{"formula": "monoclinic Y₆PAs₅", "sg": "C2/m", "case": "substitutional barium on the yttrium site (site 1 of 2), 1 in every 18 substituted", "xc": "r2SCAN+SOC", "D(E) averaged from about 0.4 eV below to about 0.4 eV above EF [states/eV per atom]": 0.147}
{"formula": "tetragonal Y₂PtAl(1 1 0)", "sg": "P4/mmm", "case": "slab thickness = 12.5 Å", "xc": "r²SCAN", "vacuum work function [eV]": 3.58}
{"formula": "Mn3Fe6PdNi2", "sg": "P4mm", "xc": "r²SCAN", "a [angstrom]": 3.664, "lattice parameter c [angstrom]": 11.33}
{"formula": "BaAs3", "sg": "P21/c", "case": "(010) surface, 15.7 Å film", "xc": "EV93", "vacuum work function [eV]": 3.54}